According to PBEsol, Fr2NiF5 (P4/mmm) (at the lattice parameters of Fr2PdF5) has a density of states N(E) averaged over approximately E_F ± 0.2 eV of 0.110 states/eV per atom, a near-E_F spin polarization of 3.70 % and a highest spin magnetic moment among all atomic sites of 0.092 Bohr magnetons.